Compound & Symmetry & Case & Method & Remark & Result \\
\hline
ThAl2 & Fd-3m & - & r²SCAN+rVV10 & - & mean density of states in a window of roughly ±0.4 eV centred on EF 0.742 states/eV per atom \\
TaNb2V2N5 & P3m1 & chromium on the vanadium site (site 2 of 2), 16.7% Cr & DFT-PBEsol & doubtful: the average over energy may be far from the value at the Fermi level itself, and can even change the other way & mean density of states in a window of roughly ±0.4 eV centred on EF 0.188 states/eV per atom \\
Si2CGe & P3m1 & - & RPBE & - & mean density of states in a window of roughly ±0.4 eV centred on EF 0.146 states/eV per atom \\
GePbCSn & R3m & Ga substituting for Ge, 25% Ga & DFT-r2SCAN & - & mean density of states in a window of roughly ±0.4 eV centred on EF 0.213 states/eV per atom \\
BaSn3 & P63/mmc & - & DFT-r2SCAN & - & mean density of states in a window of roughly ±0.4 eV centred on EF 0.410 states/eV per atom \\
ThCu2H2 & P6/mmm & neutral Th vacancy, 30-atom cell & DFT (LDA) & - & mean density of states in a window of roughly ±0.4 eV centred on EF 0.409 states/eV per atom \\
IrAl & P3m1 & neutral missing iridium atom (site 2 of 4), under -3% of biaxial strain in the (0001) plane, 32-atom cell & DFT-PBE & - & mean density of states in a window of roughly ±0.4 eV centred on EF 0.541 states/eV per atom \\
VPtNi & Imm2 & lithium on the nickel site, 20% Li & DFT-r2SCAN & - & mean density of states in a window of roughly ±0.4 eV centred on EF 0.756 states/eV per atom \\
CuGaS2 (copper gallium sulfide) & P4/mmm & neutral copper-on-sulfur antisite (next to 2 Cu and 4 Ga), 32-atom cell & DFT-PBE & - & mean density of states in a window of roughly ±0.4 eV centred on EF 0.376 states/eV per atom \\
Ni2B (dinickel boride) & I4/mcm & zinc on the nickel site, 1 in 16 & DFT-PBEsol & - & mean density of states in a window of roughly ±0.4 eV centred on EF 0.560 states/eV per atom \\
MoTaSe2S2 & P-6m2 & - & rev-vdW-DF2 & doubtful: the average over energy may be far from the value at the Fermi level itself, and can even change the other way & mean density of states in a window of roughly ±0.4 eV centred on EF 0.365 states/eV per atom \\
VSe2 (vanadium diselenide) & P-3m1 & neutral missing vanadium atom, 24-atom cell & DFT (LDA) & - & mean density of states in a window of roughly ±0.4 eV centred on EF 0.681 states/eV per atom; M_tot per cell 0.003 μB; largest atomic spin magnetic moment 0.002 μB \\